[GGA-PBEsol] Pd12AgSn3 (space group P4/mmm, No. 123), B_i (q = 0), 32-atom supercell, elemental reference states: formation energy = -0.50 eV